Calculated properties

- HgCl2 in No. 36, at the lattice parameters of HgBr2: r2SCAN+D3(BJ) theoretical electronic band gap 3.42 eV [experiment: unstrained HgCl2 (Pnma): band gap = 4.4 eV]
- Pb3Nb2O8 in No. 166, at the lattice parameters of Ba3Nb2O8: optB88-vdW (remark: doubtful) orientationally averaged effective hole mass (harmonic average) 1.570 mₑ
- K2TeI6 in No. 87: HSE06 hybrid DFT (remark: doubtful) orientationally averaged effective hole mass (harmonic average) 1.049 mₑ
- Ti4CoGa3 in No. 123: DFT (PBEsol) formation energy -0.48 eV atom⁻¹
- Mn2Co3 in R-3m: PET-OMat-S (machine-learned potential) (remark: without LO-TO splitting) highest phonon wavenumber at q = 0 (without LO–TO splitting) 281 cm^-1
- MnPt7Si2 in No. 139, uniaxially strained by -1% along [001]: r2SCAN meta-GGA density of states within about 0.2 eV of the Fermi energy 0.402 states/eV per atom, spin polarization near E_F -5.27 %, max. atomic spin moment m_s 4.089 μ_B
- thortveitite-type In2Si2O7, ε_biax = -4.5% in the (010) plane, all other strains zero: HSE06 hybrid DFT electron band mass 0.40 mₑ
- SrCaPd2Al4Si2 in No. 5, (100) in-plane biaxial strain of +2.4%: r2SCAN meta-GGA (remark: doubtful) total energy per atom referenced to zero strain 9.888 meV/atom
- KNbO3 in No. 221, uniaxially strained by -0.5% along [001]: HISS theoretical smallest direct gap 4.314 eV, median photon energy of the optical transitions 7.607 eV
- YTa3O9 in Pnma: DFT (PBEsol) theoretical electronic band gap 2.80 eV
- Mn4Co8SnPb3 in No. 221, uniaxially strained by +0.8% along [001]: MACE-MPA-0 (machine-learned potential) cell volume per atom 14.3 Å3/atom
- NbVPt2 in P4/mmm: PET-OMat-S (machine-learned potential) G_H 119.4 GPa, polycrystalline Young's modulus (Hill) 304.7 GPa, elastic stiffness c11 463.4 GPa, elastic stiffness c12 67.78 GPa, elastic stiffness c13 148.2 GPa, elastic stiffness c33 382.9 GPa
- Al3N2As in No. 36, ε_biax = +2.25% in the (001) plane, all other strains zero: DFT (PBEsol) electron band mass 0.33 mₑ
- Zn2Sb2O7 in No. 12, uniaxially strained by -1.2% along [001]: QSGW theoretical smallest direct gap 5.292 eV
- TaNi4Al5 in No. 123, (001) in-plane biaxial strain of +0.5%: DFT (PBEsol) theoretical electronic band gap 0.00 eV
- Al4BSb5 in No. 119: PET-OMAD-S (machine-learned potential) cell volume per atom 26.6 Å3/atom